Calculations on an O atom (bonded to 2 In and 2 Zn; 3.48 Å from the defect) at an O vacancy holding one H (charge +1; as H on metal; the missing O was bonded to 1 In, 2 Ga and 1 Zn; nearest metals Ga at 2.0 Å, Ga at 2.0 Å, Zn at 2.1 Å, In at 2.4 Å and Zn at 3.7 Å) in low-density a-InGaZnO4 (ρ = 5.24 g/cm³) with DFT-r2SCAN (remark: such values missed their lab check; a learned potential made the glass; the structure isn't a minimum in HSE06) yield an oxygen-17 quadrupolar coupling C_Q of -3.61 MHz and a quadrupolar asymmetry parameter ηQ of 0.69.